First-principles data

Task: estimate the rVV10 result for tetragonal La$_{10}$CuAu in I4/mmm (remark: doubtful: it includes the strain energy of another functional's geometry).
Answer: mixing energy relative to La$_{5}$Au and La$_{5}$Cu in the P4/mmm structure 2.657 meV atom⁻¹